Computed values

r²SCAN+rVV10 run on As₂BaMn₂ (I4/mmm, #139) finished: net magnetic moment μ = 0.0 Bohr magnetons per atom
r²SCAN+rVV10 run on AsIn₃S₆ (P-1, #2) finished: net magnetic moment μ = 0.0 Bohr magnetons per atom
DFT-r2SCAN run on CdMgO₃Zn (Cm, #8) finished: net magnetic moment μ = 0.0 Bohr magnetons per atom
DFT-r2SCAN run on LiFeP2O7 (P-1) finished: net magnetic moment μ = 0.0 Bohr magnetons per atom
DFT-r2SCAN run on B₂Fe (P2₁/m, #11) (remark: the magnetic order is undecided) finished: net magnetic moment μ = 0.0 Bohr magnetons per atom
r²SCAN+U run on Cr₂NiO₆Zr (Pca2₁, #29) (remark: the magnetic order is undecided) finished: net magnetic moment μ = 0.4 Bohr magnetons per atom
DFT-r2SCAN run on Mn₃MoN₄ (R-3m, #166) finished: net magnetic moment μ = 0.0 Bohr magnetons per atom
DFT-r2SCAN run on Ge₃In₅ (P-4m2, #115) finished: net magnetic moment μ = 0.0 Bohr magnetons per atom